Calculations on SrLaPd4As4 (space group C2/m) with PET-OMat-S (machine-learned potential) yield an average volume per atom of 20.2 Å^3/atom.

Calculations on the (1 0 0) face of RuNi$_{2}$Si$_{6}$ (ruthenium nickel silicide) (space group I4/mmm, tetragonal) (7.8-Å-thick slab) with PET-OMat-S (machine-learned potential) yield a surface energy σ of 1.25 J/m².

Calculations on the (1 1 0) face of Mg-Pt-Ag compound Mg$_{2}$PtAg (space group P4/mmm, tetragonal) (4.4-Å-thick slab) with PBE (remark: doubtful: it includes the strain energy of another functional's geometry) yield a surface energy σ of 1.07 J/m².

Calculations on tetragonal GaAgS$_{2}$ with HSE06@PBE yield a theoretical band-gap energy of 2.14 eV. When it is measured, the band gap is 2.75 eV (298 K).

Calculations on an Al(0 0 1) slab (10.0-Å-thick slab) with r²SCAN+D4 (remark: doubtful) yield a DOS within ~0.2 eV of E$_{F}$ of 0.398 states/eV per atom.

With r²SCAN+D3(BJ)-ATM, we obtain for Zn substituting for Al (next to 9 Al and 3 Mo) in MoAl5 (space group P-1) (1 in 30) a DOS within ~0.4 eV of E$_{F}$ of 0.200 states/eV per atom.

Calculations on Nb substituting for W in a sheet of Cu2WP2Cl2 (1 in 4) with HSE06 (remark: doubtful) yield an E$_{vac}$ − E$_{VBM}$ of 5.03 eV.

Calculations on a neutral Cl-site vacancy ($\mathrm{V_{Cl}}$) in Na$_{3}$OCl (space group Pm$\bar{3}$m, cubic) (40-site supercell) with PBE (remark: doubtful: the moment doesn't fit the electron count, so bands are partly filled on this k-mesh) yield a M$_{tot}$ per cell of 0.750 μB and a max. atomic spin moment m$_{s}$ of 0.049 μB.

With PBEsol, we obtain for the (1 0 0) face of Fe-Co compound FeCo$_{4}$ (space group C2/m, monoclinic) (10.7-Å-thick slab) a DOS within ~0.2 eV of E$_{F}$ of 1.006 states/eV per atom, a spin polarization near E$_{F}$ of -63.61 % and a max. atomic spin moment m$_{s}$ of 2.601 μB.

With LDA, we obtain for substitutional Si on the B site ($\mathrm{Si_{B}}$) in AlBSb$_{2}$ (space group P$\bar{4}$m2, tetragonal) (1 in every 8 substituted) (remark: doubtful: it includes the strain energy of another functional's geometry) a substitution energy E$_{sub}$ of -0.31 eV.

With PBEsol, we obtain for LuZr (space group Cm) an average volume per atom of 24.6 Å^3/atom.

With SevenNet-0 (machine-learned potential), we obtain for substitutional N on the O site ($\mathrm{N_{O}}$) (site 1 of 2) in YSi$_{2}$NbO$_{8}$ (space group I$\bar{4}$, tetragonal) (1 in every 16 substituted) a substitution energy E$_{sub}$ of 4.43 eV.